Simulation summary

formula & system & theory & remark & Hf 4f7/2 relative binding energy (substrate line set to zero) [eV] \\
\hline
a-HfO2 (6.7 OH/nm²) & surface Hf atom (bonded to 6 O, and to Br of the adsorbate; 3.1 Å below the adsorbate-free surface's top heavy atom) beside reacted SiBr4 (split into Br3Si (on O) and Br (on Hf)), coverage 0.84 per nm² & PBEsol ΔSCF on r²SCAN+rVV10 geometries & its lab check passed, but had no case like this; one small patch, and a learned potential made the glass; other products may be lower; less sure for a transition metal in a compound & 0.49 \\